(2×2)-O_hcp/Ru(0001) at θ_O = 0.25, surface Ru atom (bonded to O and 9 Ru, and to C of the adsorbate; 1.0 Å below the adsorbate-free surface's top heavy atom) beside the adsorbed product of the step Ru(EtCp)2 → Ru(EtCp)* + EtCp*, adsorbed at an areal density of 0.99/nm² | r2SCAN+rVV10 (remark: the product may have lower forms) | Ru-O bond distance: 2.13 angstrom | minimum Ru–Ru bond length: 2.68 angstrom | d_max(Ru–Ru): 2.82 angstrom | ruthenium–carbon bond distance to the adsorbate: 2.15 angstrom
the hcp Ru(0001) / B20 CoSi(001) junction, listed from the bottom up, matched at 15:5 surface cells, strained by up to 1.2%, each crystal's close-packed rows turned from the last one's by 3° | LDA + Landauer transport (remark: the same calculation in r2SCAN missed its lab check on sharp joins of pure metals; an idealized interface; sensitive to the cell, as the crystal has few channels; its magnetic state is unsure) | specific resistance: 17.4 fΩ m² | mean electron reflection probability for incidence from the lower Ru: 97.5 % | average electron reflection probability on incidence from the upper CoSi: 46.4 % | ballistic Landauer conductance per unit area: 0.04145 ×10¹⁵ S/m²
wurtzite GaN with Gd on 16.7% of the cation sites, (0001) film at 0% biaxial strain, one quasi-random Ga40Gd8N48 cell | LDA (remark: the same calculation in r2SCAN+rVV10 missed its lab check) | ion-clamped dielectric constant perpendicular to c: 6.26 | ε∞ (E ∥ c): 6.36
α-cristobalite SiO2(101) with a single-silanol density of 4.9 nm⁻², band of the Si-O stretch of OH bonded to Si (mixed with the bend of OH bonded to Si; motion of the slab's own bonds; 3 modes per cell) at the reacting site before the step Hf-O-H* + HfCl4 → Hf-O-HfCl3* + HCl (earlier: HfCl4 binds at O-H and loses Cl as HCl, then H2O replaces the grafted group's Cl with OH, releasing HCl (three times)), supercell cross-section 1.6 nm² | r2SCAN+rVV10 (remark: such values missed their lab check in r2SCAN+rVV10) | intensity-weighted harmonic frequency ΣI_iω_i/ΣI_i: 936 1/cm | harmonic frequency with H replaced by D: 945 1/cm